Calculated properties

Formula	Space group	System	Functional	Result
(110)-oriented MnFe surface	#221	5.9 Å thick layer	DFT (LDA)	DOS near E_F (about ±0.2 eV) 1.581 states/eV per atom; spin polarisation near the Fermi level 28.64 %; largest atomic spin magnetic moment 1.539 μ_B
(001)-oriented C54 titanium disilicide surface	-	8.6 Å thick layer	DFT-PBE	surface formation energy 1.90 J/m^2